Calculated properties

wurtzite aluminium nitride, N_i center, charge -2, spin 1/2, about Cs symmetry, nucleus: N with 4 Al at 1.82 to 1.97 Å, 2.46 Å from the atom with the most spin; r2SCAN on HSE06 geometries (remark: this charge is never the stable one); e²Qq/h (¹⁴N) -0.70 MHz; local spin population from Voronoi analysis 0.062 electrons